Calculated properties

We ran r²SCAN on an In atom (bonded to 5 O; 3.43 Å from the defect) at an O vacancy (charge +2; the missing O was bonded to 1 In and 2 Ga; nearest metals Ga at 1.9 Å, Ga at 2.1 Å, In at 2.4 Å, In at 3.4 Å and In at 3.6 Å) in amorphous ternary oxide containing indium and gallium in a mole ratio of 1 to 1 (remark: not checked against measurements; a learned potential made the glass; without the cell's charged background, about 0.2 eV higher per unit of positive charge; with the core hole its sign may differ) and found that its initial-state In 1s binding-energy shift (relative to its element's mean in the defect-free film) is 0.77 eV and its initial-state In 1s binding-energy shift (relative to the same atom without the defect) is 0.40 eV. When a Ga dangling bond (backed by three As) near the interface of Al2O3 on In0.5Ga0.5As(110) (1.2 Å into the In0.5Ga0.5As from interface 1, the upper (110) face of In0.5Ga0.5As against Al2O3, total charge 0, reaction: among the atoms of Ga• + HF, a step that breaks O-H and forms Ga-O, Ga-F, Ga-O and As-H) is calculated with r²SCAN (remark: one path at one site in one model; a more direct path may be much lower; the dangling bond's spin starts on another atom; the start was held apart, and is no minimum; the reactants have a lower arrangement; the products have a lower arrangement; only H's modes are counted; not checked against measurements), the zero-point correction to the forward barrier (with hydrogen) is -0.052 eV, the zero-point correction to the forward barrier (with deuterium) is -0.037 eV, the zero-point correction to the reverse barrier (with hydrogen) is 0.055 eV, the zero-point correction to the reverse barrier (with deuterium) is 0.039 eV, the zero-point correction to the reaction energy (with hydrogen) is -0.107 eV and the zero-point correction to the reaction energy (with deuterium) is -0.076 eV. We ran RPBE on Zr at the (112̄1)[11̄00] symmetric tilt grain boundary of hcp Ru (one solute atom per 0.84 nm²) (remark: the same calculation in r2SCAN missed its lab check) and found that its segregation energy from a substitutional site in bulk Ru (negative if bound) (most stable site) is -0.50 eV. When an extra W atom in amorphous HfAl2O5 (charge +2, Fermi level at mid-gap, mean over cells' lowest sites) is calculated with r²SCAN (remark: not checked against measurements; a learned potential made the glass), the solution energy (against bulk W) is 3.32 eV and the solution energy (against a free W atom) is -4.60 eV. When solute Sb atoms in Mo₃Si (trimolybdenum silicide) [Pm3̄n] (rich limits set by the pure elements or spontaneous vacancies, ignoring other compounds) is calculated with PBEsol on r2SCAN geometries (remark: the same calculation in r2SCAN missed its lab check; this route is in doubt), the equilibrium activation energy of diffusion by Mo vacancies, from its most stable site (Mo-rich) is 6.71 eV and the equilibrium activation energy of diffusion by Mo vacancies, from its most stable site (Si-rich) is 4.24 eV. When I/D0_23-ZrAl₃(110) (Al-terminated), with I as atoms (1.47 nm² cell) is calculated with optB88-vdW//rev-vdW-DF2 (remark: not checked against measurements), the mean formation energy per adsorbate (0.7 per nm², against I2(g)) is -2.00 eV, the mean formation energy per adsorbate (2.0 per nm², against I2(g)) is -2.01 eV, the mean formation energy per adsorbate (2.7 per nm², against I2(g)) is -1.92 eV, the mean formation energy per adsorbate (4.1 per nm², against I2(g)) is -1.84 eV, the mean formation energy per adsorbate (4.8 per nm², against I2(g)) is -1.78 eV and the mean formation energy per adsorbate (5.4 per nm², against I2(g)) is -1.70 eV. We ran ωB97M-V//ωB97X-D3(BJ) on the gas-phase protolysis Ir(CH2CHCHCH2)Cp + HI → Ir(CH2CHCHCH2)I + CpH (remark: this method missed its lab check on transition metals' reaction enthalpies) and found that its reaction enthalpy at 298 K is 91.9 kJ/mol, its Gibbs energy of reaction at 100 °C and 1 bar is 74.4 kJ/mol, its Gibbs energy of reaction at 200 °C and 1 bar is 70.3 kJ/mol, its Gibbs energy of reaction at 300 °C and 1 bar is 66.4 kJ/mol and its Gibbs energy of reaction at 400 °C and 1 bar is 62.7 kJ/mol. We ran LAK on r2SCAN geometries on an O atom (neighbours Ga at 1.87 Å (which has 4 O), Ga at 1.89 Å (4 O), In at 2.17 Å (4 O); 6.4 Å from the defect) at an O vacancy holding one H (charge 0; as H on metal; the missing O was bonded to 1 In and 2 Ga; nearest metals Ga at 1.9 Å, In at 2.2 Å, Ga at 2.3 Å, Ga at 3.1 Å and Ga at 3.5 Å) in amorphous ternary oxide containing indium and gallium in a mole ratio of 1 to 5 (remark: a learned potential made the glass; this form is never the stable one in HSE06) and found that its net s spin on the atom (in its PAW sphere) is 0.007 electrons and its net p spin on the atom (in its PAW sphere) is 0.049 electrons. We ran PBEsol (partly with r2SCAN force constants) + T-matrix on Feᵢ in GaN (gallium mononitride) (charge +1, 3 unpaired electrons) (remark: not checked against measurements; the defect's scattering is probably a little low; a charged defect's resonance can depend on the cell's size; leaves out scattering by the defect's spin or reorientation) and found that its lowest resonant phonon-scattering frequency (sharp or broad, from the scattering phase shifts) is 2.9 THz. We ran HSE06 on a nearest-neighbor Ti_Al–Mg_Al pair in AlN (aluminium nitride) (charge +1, spin 1/2, about Cs symmetry, nucleus: Al with 4 N at 1.87 to 1.91 Å, 1.91 Å from the atom with the most spin) (remark: the isotropic part lacks core polarization) and found that its principal ²⁷Al hyperfine value (smallest in size) is -24.5 MHz, its principal ²⁷Al hyperfine value (middle in size) is -27.7 MHz and its principal ²⁷Al hyperfine value (largest in size) is -28.8 MHz. We ran PBEsol on GaSb [F-43m] (in shear on (111) along [-1-12], other stresses relaxed) and found that its true shear stress (at 21% shear strain) is 5.40 GPa, its true shear stress (at 24.5% shear strain) is 5.59 GPa, its true shear stress (at 26.2% shear strain) is 5.51 GPa and its true shear stress (at 28% shear strain) is 5.24 GPa. We ran r2SCAN with half a core hole on an O atom (neighbours In at 2.06 Å (which has 4 O), In at 2.13 Å (6 O), In at 2.13 Å (6 O), In at 2.46 Å (6 O)) in amorphous In-Zn oxide (In:Zn = 5:1) (defect-free, quenched sample 5, 1 eV broadening, energy scale calibrated to ZnO's measured peak) (remark: such values missed their lab check; a learned potential made the glass) and found that its onset of the O K-edge absorption (where the cross-section reaches 0.25 Mb) is 531.00 eV, its centroid of the O K-edge absorption (over 528 to 548 eV) is 538.57 eV, its peak energy of the O K-edge absorption (1st of 2 peaks) is 534.1 eV and its peak energy of the O K-edge absorption (2nd of 2 peaks) is 539.4 eV. When Os_Si in 4H-carborundum (4H polytype, charge +1, spin 1/2, on the quasi-cubic site of Si, about Cs symmetry, nucleus: Si with 4 C at 1.87 to 1.91 Å, 3.09 Å from the atom with the most spin, mean of 2 alike) is calculated with DD-PBE0 on HSE06 geometries, the net spin on the atom (in its Voronoi cell) is 0.019 electrons. When a Zn atom (bonded to 4 O at 1.87 to 2.29 Å) in amorphous In-Ga-Zn oxide (In:Ga:Zn = 1:3:6) (defect-free, quenched sample 5) is calculated with HSE06 on r2SCAN geometries (remark: such values missed their lab check; a learned potential made the glass), the quadrupole coupling C_Q of ⁶⁷Zn is 37.0 MHz. We ran rev-vdW-DF2 on the surface reaction Al(CH₃CH(CH₂)CH₃)Cl(ads) → AlCl(ads) + CH₃CH(CH₂)CH₃(ads) on RuAl(110) with Al/Ru termination (remark: this method puts whole depositions too far uphill) and found that its reaction energy (each species adsorbed separately) is -0.19 eV. When Ti_Zr in monoclinic zirconium(IV) oxide [P2₁/c] (net spin 1 μB at charge +1 and 0 μB at charge 0) is calculated with DD-r2SCAN (remark: the same atoms are lower as another defect; from an extrapolated curve; such values missed their lab check), the relaxation energy (charge +1, from the geometry of charge 0) is 1.15 eV and the Huang Rhys factor (charge +1, from the geometry of charge 0) is 28. We ran DD-RSH-CAM on Moᵢ in t-tellurium (remark: an unsure finite-size correction; a lower state may be missing; a charge may not be stable; this method missed its lab check on levels) and found that its zero phonon line (electron capture at charge +2) is 0.26 eV and its emission peak if radiative (electron capture at charge +2) is 0.19 eV. We ran HSE06 on Be on B's site next to Si on B's site in h-BN [P63/mmc] (at the measured lattice, charge -1, spin 1/2, about C1 symmetry, nucleus: B with 3 N at 1.40 to 1.47 Å, 2.54 Å from the atom with the most spin) (remark: this charge is never the stable one; in a test radical the isotropic part was over 25% off the all-electron value) and found that its isotropic ¹¹B hyperfine coupling a is -1.28 MHz and its axial ¹¹B hyperfine coupling b (A∥ = a + 2b) is 1.25 MHz. When a vanadium-on-Al substitution in sapphire (aluminum(III) oxide) (charge 0, spin 1, about C3 symmetry, nucleus: O with 3 Al at 1.85 to 1.99 Å and 1 V at 2.03 Å, 2.03 Å from the atom with the most spin, mean of 3 alike) is calculated with DD-PBE0 on HSE06 geometries, the isotropic ¹⁷O hyperfine coupling a is 0.34 MHz, the axial ¹⁷O hyperfine coupling b (A∥ = a + 2b) is 0.81 MHz, the quadrupole coupling eQVzz/h of ¹⁷O is 2.49 MHz and the net spin on the atom (in its Voronoi cell) is 0.014 electrons. We ran DD-PBE0 on HSE06 geometries on Ga on Si's site next to interstitial H in zinc-blende SiGe [F-43m] (an ordered alloy, charge -1, spin 1/2, about Cs symmetry, nucleus: Ge with 4 Si at 2.39 to 2.40 Å, 5.81 Å from the atom with the most spin) (remark: this charge is never the stable one; probably depends on the cell's size; the isotropic part lacks core polarization) and found that its isotropic ⁷³Ge hyperfine coupling a is -18.9 MHz and its axial ⁷³Ge hyperfine coupling b (A∥ = a + 2b) is -0.18 MHz. We ran PBEsol ΔSCF on r2SCAN+rVV10 geometries on a C atom (in C2H5S; bonded to 3 H and C) of reacted EtSH (split into C2H5S (on W) and H (on W)) on W(110) with half a monolayer of O adsorbed at three-fold hollows in a (2×1) pattern (coverage 0.88 per nm²) (remark: its lab check passed, but had no case like this; other products may be lower) and found that its core-level C 1s binding energy (from the Fermi level, calibrated to one measured line) is 284.84 eV. When the etch step (*O)2SiF2 + Cl2(g) → (*O)SiClF2 + *OCl (Cl2 breaking the Si-O back bond; once the site has reacted with 1 HF) on α-cristobalite SiO2(101) with 4.9 F per nm² (1.63 nm² cell) is calculated with HSE06-D3(BJ)//r2SCAN+rVV10, the theoretical gap of the thin slab with its surface states (before the step) is 8.18 eV, the highest occupied level of the slab (before the step, relative to vacuum) is -10.20 eV, the lowest unoccupied level of the slab (before the step, relative to vacuum) is -2.02 eV and the theoretical gap of the thin slab with its surface states (with the products adsorbed) is 5.53 eV. We ran rev-vdW-DF2//r2SCAN+rVV10 on the etch step CF3I(g) → CF2 (on 1 Ga) + F (on 1 Ga) + I (on 1 P) (CF3I breaking its C-I bond) on bare GaP(110) (1.25 nm² cell) (remark: not checked against measurements) and found that its adsorption energy before reaction (negative if bound) is -0.58 eV and its reaction energy (from the separated reactants to the product) is -0.39 eV. When AlN (P63mc) with Te on 6.25% of the N sites (3.0×10²¹ cm⁻³) (periodic array of neutral dopants, at the undoped r2SCAN lattice, no spin-orbit coupling) is calculated with r²SCAN (remark: not checked against measurements; the structure may be peculiar to so small a cell), the theoretical mean energy of the lowest majority-spin impurity band in the gap (above the valence band edge) is 0.26 eV, the theoretical bottom of the lowest majority-spin impurity band in the gap (above the valence band edge) is -0.09 eV, the theoretical top of the lowest majority-spin impurity band in the gap (above the valence band edge) is 1.33 eV, the filling of the lowest majority-spin impurity band in the gap is 100 %, the share on Te of the lowest majority-spin impurity band in the gap is 43 % and the share on Te's neighbors of the lowest majority-spin impurity band in the gap is 8 %.